Calculated properties

Y-doped anatase TiO2 with 4 Y substituting for Ti and 2 oxygen vacancies per 8 formula units, lowest-energy arrangement identified, zero stress, space group C2/c, ideal anatase cell setting with a ≤ b / DFT (LDA) (remark: the same calculation in PBEsol on the r2SCAN+rVV10 structure missed its lab check; the anatase cell is probably only metastable; the anatase cell is partly reconstructed) / ion-clamped dielectric constant in the a direction 4.24 / bb component of the electronic dielectric tensor 4.27 / optical dielectric constant along the c axis 4.38
Si-doped anatase TiO2 (1 Si replacing Ti per 8 f.u.), P-42m film, (101) orientation, biaxial strain of 0%, with a, b, c as in ideal anatase / DFT-PBEsol (remark: the same calculation in PBEsol on the r2SCAN+rVV10 structure missed its lab check) / ion-clamped dielectric constant in the a direction 6.40 / bb component of the electronic dielectric tensor 6.40 / optical dielectric constant along the c axis 6.03
layered perovskite Sr3Ti2O7 (Ruddlesden-Popper type) with Hf occupying 1 of the Ti sites in every 2 formula units, stress-free, space group C2, the ideal Ruddlesden-Popper cell's axes a ≤ b / DFT (LDA) (remark: the same calculation in PBEsol on the r2SCAN+rVV10 structure missed its lab check; its symmetry isn't settled) / ion-clamped dielectric constant in the a direction 5.16 / bb component of the electronic dielectric tensor 5.17 / optical dielectric constant along the c axis 5.01
TiO2 in the anatase structure with 1 interstitial Sc accompanying 3 Sc-for-Ti substitution per 16 formula units, most stable of the configurations tested, unstressed, P1 space group, axes in the ideal anatase setting with a ≤ b / DFT (LDA) (remark: the same calculation in PBEsol on the r2SCAN+rVV10 structure missed its lab check) / ion-clamped dielectric constant in the a direction 6.27 / bb component of the electronic dielectric tensor 5.99 / optical dielectric constant along the c axis 5.68
perovskite SrTiO3 with 3 Ba for Sr in 4 formula units, lowest arrangement found, (001) film clamped to the lattice of SrRuO3, space group P4mm, pseudocubic axes a ≤ b / r2SCAN+rVV10 (remark: not checked against measurements; for one orientation of the dopants; from finite fields, so perhaps 2-3% low) / ion-clamped dielectric constant in the a direction 5.64 / bb component of the electronic dielectric tensor 5.64 / optical dielectric constant along the c axis 5.03
layered Ruddlesden-Popper perovskite Ca3Zr2O7, (001) film at +2% biaxial strain, space group Cmc21, the ideal Ruddlesden-Popper cell's axes a ≤ b / DFT-PBEsol (remark: the same calculation in PBEsol on the r2SCAN+rVV10 structure missed its lab check) / ion-clamped dielectric constant in the a direction 4.40 / bb component of the electronic dielectric tensor 4.40 / optical dielectric constant along the c axis 4.26
layered Ruddlesden-Popper perovskite Sr3Ti2O7, (001) film clamped to the lattice of SrMoO3, space group Cmc21, the ideal Ruddlesden-Popper cell's axes a ≤ b / DFT-PBEsol (remark: the same calculation in PBEsol on the r2SCAN+rVV10 structure missed its lab check; functionals give different space groups) / ion-clamped dielectric constant in the a direction 5.34 / bb component of the electronic dielectric tensor 5.34 / optical dielectric constant along the c axis 5.24
rutile TiO2 with 2 Pb for Ti and 2 O vacancies in 8 formula units, lowest arrangement found, stress-free, space group Cm, the ideal rutile cell's axes a ≤ b / PBEsol on r2SCAN+rVV10 geometries (remark: this method missed its lab check; the rutile cell is probably only metastable; the rutile cell is partly reconstructed) / ion-clamped dielectric constant in the a direction 6.99 / bb component of the electronic dielectric tensor 6.99 / optical dielectric constant along the c axis 6.85